First-principles data

compound; space group; method; electronic DOS in a window of about ±0.2 eV centered on the Fermi energy [states/eV per atom]
PbGe₂ZrTe₅; #156; rev-vdW-DF2; 0.237